First-principles data

Task: estimate the r²SCAN+rVV10 result for one Xe atom in sp²-hybridized amorphous BN (at the top of the barrier for crossing a ring of 7 B and 7 N at one periodic cell's bottleneck, centred 0.94 Å from the nearest atom of the undisturbed structure, closest gas–glass contact Xe–N 2.58 Å) (remark: the glass is a bond-switching model; bonds of the glass change).
Answer: Bader effective charge of xenon 0.08 e, largest single-atom displacement of the glass network 1.81 Å, strain energy of the glass network 4.06 eV and host distortion energy retained after the gas is removed 2.06 eV

Q: What does r²SCAN+rVV10 give for one Xe atom in non-crystalline SiO2 with 1 mol of OH per 6 mol of Si (simulation cell Si36O75H6) (at the top of the barrier for crossing a ring of 12 Si and 12 O at one periodic cell's bottleneck, centred 2.36 Å from the nearest atom of the undisturbed structure, closest gas–glass contact Xe–O 2.89 Å) (remark: the glass is a bond-switching model)?
A: The Bader effective charge of xenon is 0.05 e, the largest single-atom displacement of the glass network is 0.96 Å and the strain energy of the glass network is 0.59 eV.

Task: estimate the r²SCAN+rVV10 result for one Xe atom in amorphous SiO2 of low density (at one cell's bottleneck, in a ring of 9 Si and 9 O atoms, centred 2.69 Å from the nearest atom of the undisturbed glass, closest contact Xe to O 3.06 Å, at the transition state) (remark: the glass is a bond-switching model; the top is approximate, as no saddle converged).
Answer: Bader effective charge of xenon 0.05 e, largest single-atom displacement of the glass network 0.38 Å and strain energy of the glass network 0.21 eV

Q: What does r²SCAN+rVV10 give for one Xe atom in fluorosilicate glass (SiOF) with 7 atomic percent fluorine (model composition Si36F8O68) (most stable site in a single supercell, center 3.01 Å from the nearest unperturbed host atom, shortest guest–host distance d(Xe–F) = 3.14 Å, static) (remark: the glass is a bond-switching model)?
A: The Bader effective charge of xenon is 0.05 e, the largest single-atom displacement of the glass network is 0.19 Å and the strain energy of the glass network is 0.04 eV.